Task: estimate the DFT (r2SCAN) result for Ni3Pt in I4/mmm.
Answer: optical absorption per unit volume of a small spherical particle in water between 400 and 700 nm 13 μm²/μm³ and optical absorption per unit volume of a small spherical particle in water between 700 and 1350 nm 3.2 μm²/μm³

Task: estimate the DFT (r2SCAN) result for Sr2Cu4GaGe3 in P-4m2.
Answer: optical absorption per unit volume of a small spherical particle in water between 400 and 700 nm 30 μm²/μm³ and optical absorption per unit volume of a small spherical particle in water between 700 and 1350 nm 5.1 μm²/μm³

Task: estimate the DFT (r2SCAN) result for Sn2NiSc6 in P-62m.
Answer: optical absorption per unit volume of a small spherical particle in water between 400 and 700 nm 17 μm²/μm³ and optical absorption per unit volume of a small spherical particle in water between 700 and 1350 nm 6.7 μm²/μm³

Task: estimate the DFT (r2SCAN) result for Pd3SrSb in Imma.
Answer: optical absorption per unit volume of a small spherical particle in water between 400 and 700 nm 19 μm²/μm³ and optical absorption per unit volume of a small spherical particle in water between 700 and 1350 nm 7.2 μm²/μm³

Task: estimate the DFT (r2SCAN) result for SrMg10Pd2 in Fmmm.
Answer: optical absorption per unit volume of a small spherical particle in water between 400 and 700 nm 19 μm²/μm³ and optical absorption per unit volume of a small spherical particle in water between 700 and 1350 nm 2.8 μm²/μm³

Q: What does DFT (r2SCAN) give for Sc2ZnB2 in Cmmm?
A: The optical absorption per unit volume of a small spherical particle in water between 400 and 700 nm is 16 μm²/μm³ and the optical absorption per unit volume of a small spherical particle in water between 700 and 1350 nm is 12 μm²/μm³.

Q: What does DFT (r2SCAN) give for Cu2YAs2O4Se2 in C2/m?
A: The optical absorption per unit volume of a small spherical particle in water between 400 and 700 nm is 7.8 μm²/μm³ and the optical absorption per unit volume of a small spherical particle in water between 700 and 1350 nm is 2.4 μm²/μm³.

Q: What does DFT (r2SCAN) give for PtMgSr in P-62m?
A: The optical absorption per unit volume of a small spherical particle in water between 400 and 700 nm is 29 μm²/μm³ and the optical absorption per unit volume of a small spherical particle in water between 700 and 1350 nm is 5.4 μm²/μm³.

Q: What does DFT (r2SCAN) give for InRu3Hf2 in P4/mmm?
A: The optical absorption per unit volume of a small spherical particle in water between 400 and 700 nm is 9.1 μm²/μm³ and the optical absorption per unit volume of a small spherical particle in water between 700 and 1350 nm is 5.8 μm²/μm³.

Task: estimate the DFT (r2SCAN) result for SnPt2LaSb in P4/nmm.
Answer: optical absorption per unit volume of a small spherical particle in water between 400 and 700 nm 18 μm²/μm³ and optical absorption per unit volume of a small spherical particle in water between 700 and 1350 nm 8.2 μm²/μm³

Q: What does DFT (r2SCAN) give for Pd3Se4 in Fd-3m?
A: The optical absorption per unit volume of a small spherical particle in water between 400 and 700 nm is 19 μm²/μm³ and the optical absorption per unit volume of a small spherical particle in water between 700 and 1350 nm is 4.6 μm²/μm³.

Task: estimate the DFT (r2SCAN) result for SnRh2La in R-3m.
Answer: optical absorption per unit volume of a small spherical particle in water between 400 and 700 nm 16 μm²/μm³ and optical absorption per unit volume of a small spherical particle in water between 700 and 1350 nm 6.3 μm²/μm³

Q: What does DFT (r2SCAN) give for Mg3Rh3Zn in Cmmm?
A: The optical absorption per unit volume of a small spherical particle in water between 400 and 700 nm is 22 μm²/μm³ and the optical absorption per unit volume of a small spherical particle in water between 700 and 1350 nm is 7.6 μm²/μm³.

Task: estimate the DFT (r2SCAN) result for ZnIr9Ti2 in P4/mmm.
Answer: optical absorption per unit volume of a small spherical particle in water between 400 and 700 nm 7.5 μm²/μm³ and optical absorption per unit volume of a small spherical particle in water between 700 and 1350 nm 3.6 μm²/μm³

Task: estimate the DFT (r2SCAN) result for Ga2Cu9Sc in R-3m.
Answer: optical absorption per unit volume of a small spherical particle in water between 400 and 700 nm 16 μm²/μm³ and optical absorption per unit volume of a small spherical particle in water between 700 and 1350 nm 3.3 μm²/μm³

Task: estimate the DFT (r2SCAN) result for BePt2Fe in P4/mmm.
Answer: optical absorption per unit volume of a small spherical particle in water between 400 and 700 nm 14 μm²/μm³ and optical absorption per unit volume of a small spherical particle in water between 700 and 1350 nm 5.7 μm²/μm³

Q: What does DFT (r2SCAN) give for ZrRu2Si2 in I4/mmm?
A: The optical absorption per unit volume of a small spherical particle in water between 400 and 700 nm is 15 μm²/μm³ and the optical absorption per unit volume of a small spherical particle in water between 700 and 1350 nm is 6.8 μm²/μm³.

Task: estimate the DFT (r2SCAN) result for AlZn2Ca8 in Immm.
Answer: optical absorption per unit volume of a small spherical particle in water between 400 and 700 nm 40 μm²/μm³ and optical absorption per unit volume of a small spherical particle in water between 700 and 1350 nm 6.2 μm²/μm³

Q: What does DFT (r2SCAN) give for CuPd2Nb3 in P4/mmm?
A: The optical absorption per unit volume of a small spherical particle in water between 400 and 700 nm is 15 μm²/μm³ and the optical absorption per unit volume of a small spherical particle in water between 700 and 1350 nm is 3.4 μm²/μm³.

Task: estimate the DFT (r2SCAN) result for ZnAu2Sr in Pnma.
Answer: optical absorption per unit volume of a small spherical particle in water between 400 and 700 nm 23 μm²/μm³ and optical absorption per unit volume of a small spherical particle in water between 700 and 1350 nm 5.7 μm²/μm³

Q: What does DFT (r2SCAN) give for AuCu2Sc3 in P4/mmm?
A: The optical absorption per unit volume of a small spherical particle in water between 400 and 700 nm is 27 μm²/μm³ and the optical absorption per unit volume of a small spherical particle in water between 700 and 1350 nm is 8.4 μm²/μm³.

Q: What does DFT (r2SCAN) give for HfZrFeCo in F-43m?
A: The optical absorption per unit volume of a small spherical particle in water between 400 and 700 nm is 11 μm²/μm³ and the optical absorption per unit volume of a small spherical particle in water between 700 and 1350 nm is 6.6 μm²/μm³.

Task: estimate the DFT (r2SCAN) result for Sn3RhLa3Ge2 in P-62m.
Answer: optical absorption per unit volume of a small spherical particle in water between 400 and 700 nm 13 μm²/μm³ and optical absorption per unit volume of a small spherical particle in water between 700 and 1350 nm 5.4 μm²/μm³

Q: What does r²SCAN+rVV10 give for ScLa3Se4 in Cmmm?
A: The optical absorption per unit volume of a small spherical particle in water between 400 and 700 nm is 33 μm²/μm³ and the optical absorption per unit volume of a small spherical particle in water between 700 and 1350 nm is 17 μm²/μm³.